Computed values

r2SCAN+SOC gives C1 N3 Nb4 in P-3m1 a formation energy per atom of -1.2 eV atom⁻¹.